rock salt-type Zn0.67Mg0.33O:Ca (8.33% of cations), cell and ions relaxed to zero stress, single Zn28Mg16Ca4O48 SQS cell / r2SCAN+rVV10 (remark: the same calculation in HSE06 missed its lab check) / calculated band gap (counting any defect levels): 2.50 eV
amorphous indium-zinc oxide (1:1 In:Zn), O atom (bonded to 4 Zn at 1.90 to 2.36 Å), quenched structure 5, no defects / LAK on r2SCAN geometries (remark: such values missed their lab check; a learned potential made the glass) / quadrupole coupling C_Q of ¹⁷O: 2.31 MHz
polar orthorhombic (Pca21) HfO2 with La on 6.25% of the cation sites and H on 3.12% of the anion sites, unstressed, one Hf30La2O62H2 special quasi-random structure, single-domain, long axis labelled 1, positive 3 along the polarization relative to the fluorite parent phase / r2SCAN+rVV10 / clamped-ion piezoelectric constant e33: 0.58 C/m² / internal-strain part of the piezoelectric constant e33: -2.04 C/m² / clamped-ion elastic constant C33: 432 GPa
the product complex of the gas-phase ligand exchange MoI4 + Zn(C2H5)2 → Mo(C2H5)I3 + Zn(C2H5)I, triplet / ωB97X-D3(BJ) / Mo-I distance (bond that the reaction breaks): 2.80 Å / Mo-I Mayer bond order (bond that the reaction breaks): 0.70 / Zn-C distance (bond that the reaction breaks): 4.81 Å / Zn-C Mayer bond order (bond that the reaction breaks): 0.00 / Mo-C distance (bond that the reaction forms): 2.08 Å / Mo-C Mayer bond order (bond that the reaction forms): 1.05
beta-gallium oxide (No. 12), N substitutional on O paired with an O monovacancy, 3-fold Ga-coordinated O site (mean distance 1.91 Å) and 4-fold Ga-coordinated O site (mean distance 2.01 Å), total magnetic moment 1 μB for q = 0 and 0 μB for q = -1, metastable configuration for q = -1 / HSE (remark: one charge is never the lowest (negative U); the host also self-traps holes; such barriers missed their lab check, and real ones can be far lower) / classical capture barrier from the configuration-coordinate curves (hole capture at charge -1): 1.12 eV / Marcus capture barrier (hole capture at charge -1): 0.96 eV
tetragonal SnO2 (P42/mnm) with 4.17% of the Sn atoms replaced by Mn (1.1×10²¹ cm⁻³), neutral dopants in a periodic supercell, undoped r2SCAN lattice parameters, without SOC / HSE06 on r2SCAN geometries (remark: not checked against measurements) / mean energy of the second-lowest minority-spin Mn d level in the conduction band (above the valence band edge): 5.25 eV / bottom of the second-lowest minority-spin Mn d level in the conduction band (above the valence band edge): 5.04 eV / top of the second-lowest minority-spin Mn d level in the conduction band (above the valence band edge): 5.57 eV / filling of the second-lowest minority-spin Mn d level in the conduction band: 0.0 % / share on Mn of the second-lowest minority-spin Mn d level in the conduction band: 54 %
Cu(111) surface reaction H* + ZnI* → HI* + Zn* / harmonic transition-state theory on r2SCAN+rVV10//rev-vdW-DF2 (remark: the same calculation in rev-vdW-DF2 missed its lab check on barriers; an adsorbate has partly split; only an estimate, as no saddle converged) / log10 of the forward rate constant in s⁻¹ (200 °C, per site at unit coverages): -5.5 / log10 of the forward rate constant in s⁻¹ (300 °C, per site at unit coverages): -2.0 / log10 of the forward rate constant in s⁻¹ (400 °C, per site at unit coverages): 0.4
Si(110), with one F on each top Si atom, etch step (*Si)SiF3 + Br(g) → *Si• + SiBrF3(g) (Br• breaking the last Si-Si back bond; once the site has reacted with 2 F2), 1.25 nm² cell / r2SCAN+rVV10 / zero-point correction to the activation barrier (from the adsorbed state): -0.02 eV
gaseous AsCl3, name: arsenic trichloride / G0W0@ωB97X-D3(BJ)//ωB97X-D3(BJ) (remark: not checked against measurements) / binding energy of occupied level 7 (counted from the highest, with levels of like energy grouped): 25.5 eV / binding energy of occupied level 8 (counted from the highest, with levels of like energy grouped): 27.0 eV
amorphous indium-gallium oxide (2:1 In:Ga), O atom (bonded to 4 In at 2.07 to 2.46 Å), quenched structure 7, no defects / r2SCAN with semicore states (remark: such values missed their lab check; a learned potential made the glass) / quadrupole coupling C_Q of ¹⁷O: 1.99 MHz
rock-salt magnesium oxide, Li substitutional on Mg paired with interstitial H, charge -1, spin 1/2, about C3v symmetry, nucleus: Li with 1 H at 1.69 Å and 3 O at 2.00 Å, part of the defect, 1.69 Å from the atom with the most spin / DD-PBE0 on HSE06 geometries (remark: this charge is never the stable one) / isotropic ⁷Li hyperfine coupling a: 19.9 MHz / axial ⁷Li hyperfine coupling b (A∥ = a + 2b): 4.22 MHz / quadrupole coupling eQVzz/h of ⁷Li: -0.05 MHz / net spin on the atom (in its Voronoi cell): 0.012 electrons
[Pt(SO4)(OH)2(H2O)3] dissolved in water, octahedral, singlet, ligand bound by 1 sulfuryl O; ligand, in any protonation state: sulfate / ωB97M-V/SMD//B3LYP-D4 with 12 explicit outer waters / total intrinsic atomic orbital charge on the outer waters: 0.25 e
amorphous gallium-zinc oxide (1:5 Ga:Zn), Zn atom (bonded to 4 O; 3.28 Å from the defect) at an O vacancy holding one H (charge +1; as H on metal; the missing O was bonded to 1 Ga and 3 Zn; nearest metals Zn at 1.9 Å, Ga at 2.0 Å, Zn at 2.0 Å, Zn at 2.4 Å and Zn at 3.1 Å) / LAK on r2SCAN geometries (remark: such values missed their lab check; a learned potential made the glass) / quadrupole coupling C_Q of ⁶⁷Zn: -19.5 MHz
the gas-phase protolysis SiBr2(OCH3)2 + CH3OH → SiBr(OCH3)3 + HBr / ωB97X-D3(BJ) / Si-Br distance (reacting bond in the first reactant): 2.20 Å / Si-Br Mayer bond order (reacting bond in the first reactant): 1.16 / Hirshfeld charge on the Si in the first reactant: 0.43 e / H-O distance (reacting bond in the second reactant): 0.96 Å / H-O Mayer bond order (reacting bond in the second reactant): 0.98
an O vacancy near the interface of monoclinic ZrO2(001) on amorphous SiO2, 4.6 Å into the amorphous SiO2 from interface 2, at a site bonded to 2 Si / HSE (remark: one site in one model) / net spin moment (charge state +2): 0.00 μB / shortest distance across the vacancy, Si-Si (charge state +2): 4.46 Å
ferroelectric orthorhombic hafnium oxide, Ti substitutional on Hf paired with an O monovacancy, charge -1, spin 1/2, on the O site with 4 Hf at a mean 2.18 Å, about C1 symmetry, nucleus: Hf with 6 O at 2.04 to 2.21 Å, 3.35 Å from the atom with the most spin / r2SCAN on HSE06 geometries (remark: hardly checked against measurements for such a metal; the electron may be partly the host's own; the isotropic part lacks core polarization) / isotropic ¹⁷⁷Hf hyperfine coupling a: 1.79 MHz / axial ¹⁷⁷Hf hyperfine coupling b (A∥ = a + 2b): 1.16 MHz
zinc on the aluminum site near the interface of a-Al2O3 on a-InGaZnO4, 2.0 Å deep in the a-Al2O3 layer measured from interface 2, bonded to 4 O / HISS (remark: one site in one model; involves a charge at which the stack's own anions bond to each other; not converged with the cell's size; the same calculation in HSE06 missed its lab check) / transition level above valence band of amorphous InGaZnO4 (+1/-1): 1.51 eV
a single Al adatom on diamond(111), with one H on each top C atom / transition-state theory on HSE06//r2SCAN+rVV10 (remark: the same calculation in r2SCAN+rVV10 missed its lab check on barriers; a lower point lies beside this saddle; the prefactor is assumed, and may be tenfold off; only a scale, as the barrier is under 3 kT) / rate per path of hopping in the easiest direction (25 °C): 6.2e+12 s⁻¹ / rate per path of hopping in the easiest direction (100 °C): 7.8e+12 s⁻¹ / rate per path of hopping in the easiest direction (250 °C): 1.1e+13 s⁻¹ / rate per path of hopping in the easiest direction (400 °C): 1.4e+13 s⁻¹
amorphous InGaZnO4 with 6.9 OH per nm², band of the O-H stretch of weakly hydrogen-bonded OH bonded to Ga (one mode per cell) at the reacting site before the step O-H* + O-ZnEt* → (O)2Zn* + C2H6 (earlier: ZnEt2 binds at O-H and loses Et as C2H6), 1.2 nm² cell / r2SCAN+rVV10 (remark: such values missed their lab check in r2SCAN+rVV10; one small patch, and a learned potential made the glass; rough for a hydrogen-bonded group) / anharmonic wavenumber (Morse estimate): 3495 cm-1
N(CH3)4⁺-assisted Ge–Si cleavage by aqueous OH⁻ in the GeH(SiH3)(OH)-SiH3 model of SiGe, direct reaction with 1 M pre-associated etchant without forming an adduct, 3 extra explicit solvent waters / r2SCAN-D4/SMD//B3LYP-D4 (remark: this method missed its lab check) / Gibbs energy of the reactant complex relative to the separated reactants (25 °C): -1.2 kJ/mol / Gibbs energy of the first transition state relative to the separated reactants (Ge-O forms and Ge-Si breaks, 25 °C): 89.3 kJ/mol / Gibbs energy of the intermediate relative to the separated reactants (with the bond broken and a new group on the center, 25 °C): 70.2 kJ/mol / Gibbs energy of the second transition state relative to the separated reactants (H transfer, 25 °C): 72.0 kJ/mol / Gibbs energy of the product complex relative to the separated reactants (25 °C): -4.8 kJ/mol
amorphous gallium-zinc oxide (1:1 Ga:Zn), Ga atom (neighbours O at 1.79, 1.84, 1.87 and 1.89 Å; nearest metal Zn at 2.80 Å; 6.04 Å from the defect) at an O vacancy holding one H (charge 0; as H on metal; the missing O was bonded to 1 Ga and 3 Zn; nearest metals Zn at 1.7 Å, Zn at 2.0 Å, Ga at 2.2 Å, Zn at 2.7 Å and Zn at 3.0 Å) / LAK on r2SCAN geometries (remark: not checked against measurements; a learned potential made the glass; it may ionize in a larger cell; the isotropic part lacks core polarization; this form is never the stable one in HSE06) / isotropic ⁶⁹Ga hyperfine coupling: 83.7 MHz / principal ⁶⁹Ga hyperfine value (smallest in size): 81.7 MHz / principal ⁶⁹Ga hyperfine value (middle in size): 82.0 MHz / principal ⁶⁹Ga hyperfine value (largest in size): 87.5 MHz
an extra Br atom in amorphous TaN, in one cell, at the highest saddle of the easiest endless path, with nearby atoms Ta 2.44, Ta 2.52, Ta 2.57, N 2.63, N 2.63, N 2.67, N 2.73, N 2.74, Ta 2.93, Ta 3.04 Å away / r²SCAN (remark: a learned potential made the glass) / Bader charge of Br: -0.53 e / rough partial volume of Br: 30.3 Å³ / largest displacement of a host atom (one of N): 2.04 Å
nickel disilicide (No. 225), vacancy-assisted K migration, Si-site substitutional–vacancy pair, vacancy also on the Si site / optB86b-vdW on r2SCAN geometries (remark: the same calculation in r2SCAN missed its lab check) / activation energy of diffusion at a fixed vacancy concentration: 0.37 eV
lone Pb adatom on TiN(111) with O filling all the sites that the next N layer would occupy / RPBE (remark: the same calculation in r2SCAN+rVV10 missed its lab check on metal adatoms; an idealized termination) / adsorption energy from the free atom (negative if bound): -2.125 eV